{"formula": "[Hg(C6H5N3)(OH)(H2O)2]⁺(aq)", "case": "distorted seesaw, singlet, ligand bound by 1 ring N, protonated at ring N; ligand, in any protonation state: benzotriazole", "xc": "B3LYP-D4/C-PCM with no outer waters", "d(Hg–N_ring) [Å]": 2.088, "bond distance between mercury and the hydroxyl oxygen [Å]": 2.006, "shortest mercury–water bond length [Å]": 2.699, "Hg–H2O bond length (max) [Å]": 2.773}
{"formula": "[Hg(C3H4N2)(H2O)5]²⁺ complex in water", "case": "distorted octahedral, singlet, ligand bound by 1 ring N, protonated at ring N; ligand, in any protonation state: pyrazole", "xc": "B3LYP-D4/C-PCM with no outer waters", "d(Hg–N_ring) [Å]": 2.153, "shortest mercury–water bond length [Å]": 2.289, "Hg–H2O bond length (max) [Å]": 2.725}